First-principles data

PdCoFeMn (P4mm), (110) face, d_slab = 5.8 Å / DFT (PBEsol) / net magnetization: 2.1 μB/atom
Ni5Pt2Fe2 (C2/m), (001) face, d_slab = 12.5 Å / DFT (PBEsol) / net magnetization: 1.1 μB/atom
NbCrCa2O6 (P21/c), (010) face, d_slab = 8.2 Å / HSE06 hybrid DFT (remark: not the ground state) / net magnetization: 0.3 μB/atom
MnFe2Co2 (C2/m) / N12 (remark: doubtful) / net magnetization: 0.9 μB/atom
Ni4Pt3 (R-3m), (11-20) face, d_slab = 4.0 Å / r2SCAN meta-GGA / net magnetization: 0.8 μB/atom
LiTl2TiCl6, (10-10) film, about 12 Å thick (on the ordered crystal's own axes), with Br for the outermost Cl / r2SCAN meta-GGA / net magnetization: 0.1 μB/atom
VZr3Te8 (R-3m), ultrathin sheet, 2L / HISS / net magnetization: 0.1 μB/atom
LaCoSb2 (P4/nmm) / PBEsol+SOC / net magnetization: 0.2 μB/atom
MnYGe, (001)-oriented film, thickness ≈ 14 Å, indices referred to the ordered cell / DFT (PBEsol) / net magnetization: 0.7 μB/atom
FeRh4Si2 (R-3m), (10-11) surface, 6.9 Å film / vdW-DF-C09 / net magnetization: 0.6 μB/atom
HfZrCoSi2 (I-4m2) / r2SCAN meta-GGA / net magnetization: 0.3 μB/atom
CoKCl3, (10-10)-oriented film, ~12 Å thick, indexed on the ordered crystal's axes, outermost K replaced by Na / SOGGA / net magnetization: 0.6 μB/atom
Ni3Ir (P4/mmm), (110) face, d_slab = 11.0 Å / r2SCAN meta-GGA / net magnetization: 0.8 μB/atom
FeTaZr2, (110)-oriented film, approximately 9 Å thick / DFT (PBEsol) (remark: doubtful) / net magnetization: 0.0 μB/atom
CoNi3 (R-3m), (11-20) surface, 7.3 Å film / DFT (PBEsol) / net magnetization: 0.9 μB/atom
Ni4Pt4Co (I4/mmm) / r2SCAN meta-GGA / net magnetization: 0.8 μB/atom
Pd5Fe2 (C2/c), (001) face, d_slab = 3.5 Å / HISS / net magnetization: 1.2 μB/atom
OsFrF6 (R-3), (11-20) face, d_slab = 12.1 Å / HSE06 hybrid DFT / net magnetization: 0.4 μB/atom
Fe2P2O7 (P21/c), (010) surface, 9.8 Å film / r2SCAN meta-GGA / net magnetization: 0.7 μB/atom
V3PO7, (11-20)-oriented film, thickness ≈ 8 Å, indices referred to the ordered cell / DFT (PBEsol) / net magnetization: 0.5 μB/atom
FePtCu (Imm2), (110) surface, 8.6 Å film / LDA (VWN) / net magnetization: 1.1 μB/atom
Ni4Pd (I4/mmm), (101) face, d_slab = 10.1 Å / HSE06 hybrid DFT (remark: doubtful: the cells may be in different spin or electronic states, so their differences needn't come from the stated change) / net magnetization: 0.9 μB/atom
GaVO3 (Cmcm), (010) face, d_slab = 18.1 Å / optB88-vdW (remark: not the ground state) / net magnetization: 0.4 μB/atom
PtCo2Fe, (100)-oriented film, roughly 7 Å in thickness, outermost Fe sites occupied by Mn / HISS / net magnetization: 2.1 μB/atom